Calculated properties

Au2Cu3Al2, (001) film, about 13 Å thick (on the ordered crystal's own axes), with Ga for the outermost Al by PBEsol → density of states within about 0.2 eV of the Fermi level 0.389 states/eV per atom
MgZn₂Al₂ (I4/mmm, no. 139) by LDA → density of states within about 0.2 eV of the Fermi level 0.287 states/eV per atom
Au₂Cu₈Si (C2/m, no. 12), (100) slab, 19.0 Å film by PBEsol (remark: doubtful) → density of states within about 0.2 eV of the Fermi level 0.301 states/eV per atom
TaPt (Pmma) by r2SCAN+SOC → density of states within about 0.2 eV of the Fermi level 0.745 states/eV per atom, mean Fermi velocity 3.980 10⁵ m/s
ScZrNi₂ (Fm3̄m, no. 225), (110) slab, 4.5 Å film by GAM → density of states within about 0.2 eV of the Fermi level 0.999 states/eV per atom
MgTa₄Rh₅ (P4/mmm, no. 123), (101) slab, 11.4 Å film by HSE06 → density of states within about 0.2 eV of the Fermi level 0.508 states/eV per atom
MnNi₅Zn₆ (Immm, no. 71), (001) slab, 11.3 Å film by r2SCAN → density of states within about 0.2 eV of the Fermi level 0.461 states/eV per atom, spin polarisation near the Fermi level -5.88 %, largest spin moment on one atom 3.739 μB
Heusler TiCo2Al (Fm-3m), (110) surface, 4.1 Å film by PBEsol+SOC → density of states within about 0.2 eV of the Fermi level 0.708 states/eV per atom, largest spin moment on one atom 0.000 μB
CaHf₂Ir₂ (I4/mmm, no. 139) by vdW-DF-cx → density of states within about 0.2 eV of the Fermi level 0.653 states/eV per atom
Cr₂GaC (R3̄m, no. 166), (112̄0) slab, 4.3 Å film by HSE06 → density of states within about 0.2 eV of the Fermi level 0.286 states/eV per atom, spin polarisation near the Fermi level 23.23 %, largest spin moment on one atom 2.517 μB
Pt₆NiZn₂ (Fmmm, no. 69), (001) slab, 11.7 Å film by PBEsol → density of states within about 0.2 eV of the Fermi level 0.967 states/eV per atom
TaCu2Zn3 (P4/mmm), (110) surface, 8.0 Å film by HSEsol+SOC → density of states within about 0.2 eV of the Fermi level 0.356 states/eV per atom
WTi₂VC₄ (R3m, no. 160), (112̄0) slab, 4.5 Å film by HSE06 → density of states within about 0.2 eV of the Fermi level 0.317 states/eV per atom
HfTiC₂ (Pmmn, no. 59), (100) slab, 9.5 Å film by r2SCAN+rVV10 → density of states within about 0.2 eV of the Fermi level 0.302 states/eV per atom
Fe₅CoNi₄ (P4/m, no. 83), (101) slab, 8.9 Å film by HISS (remark: doubtful: the cells may be in different spin or electronic states, so their differences needn't come from the stated change) → density of states within about 0.2 eV of the Fermi level 0.132 states/eV per atom, spin polarisation near the Fermi level 72.11 %, largest spin moment on one atom 3.351 μB
ZrIr₆Al₅ (Cmmm, no. 65), (010) slab, 18.8 Å film by PBEsol → density of states within about 0.2 eV of the Fermi level 0.435 states/eV per atom